With MACE-MPA-0 (machine-learned potential), we obtain for CdMg₂Te₅Zn₂ [No. 44] a bulk elastic modulus of 39 GPa.

Calculations on MgZnO2 [P3m1] (-1.5% uniaxial strain along [11-20]) with rigid-ion Morse (force field) yield an elastic strain energy of 0.798 meV/atom and a uniaxial stress (tension positive) of -1.454 GPa.

With LDA, we obtain for SnAg2Cd [Fm-3m] (at 12 GPa) a volume per atom of 17.1 A^3/atom.

With GGA-PBEsol, we obtain for AsGaIn₃Sb₃ [No. 8] (+1.5% uniaxial strain along [100]) an elastic strain energy of 1.616 meV/atom and a uniaxial stress (tension positive) of 1.122 GPa.

Calculations on AlGaIn₄S₃Se₃ [No. 8] with LDA yield an orientationally averaged effective hole mass (harmonic average) of 0.380 m₀.

With GGA-PBEsol, we obtain for C₃Ti₅W [No. 8] (+3.38% shear strain between [010] and [100]) an electronic density of states near the Fermi level (within about 0.2 eV) of 0.625 states/eV per atom, an elastic strain energy of 5.676 meV/atom and a shear stress τ of 4.152 GPa.

With GGA-PBEsol, we obtain for Zr4Nb2C3N3 [P-3m1] an electronic density of states near the Fermi level (within about 0.4 eV) of 0.296 states/eV per atom.

Calculations on Ta2O5 [Cmmm] (+3% uniaxial strain along [100], other dimensions held) with PW91 (remark: doubtful) yield an effective mass of electrons of 0.41 m₀.